Calculated properties

Task: estimate the PBEsol result for the (100) facet of ScAlGe in P4/nmm (3.9 Å slab).
Answer: work function 4.01 eV

Q: What does rVV10 give for an atomically thin sheet of Ti2Pt3Se10 in C2/m (2-layer stack)?
A: The ionization energy is 5.21 eV.

Task: estimate the optPBE-vdW result for the (001) facet of Ru5Ir6Co in Immm (17.0 Å slab) (remark: doubtful).
Answer: work function 5.45 eV

Q: What does MS1 give for calcium substituting for yttrium (CaY) in YAg2Si2 in I4/mmm (1 of 5 replaced)?
A: The density of states within about 0.4 eV of the Fermi level is 0.222 states/eV per atom.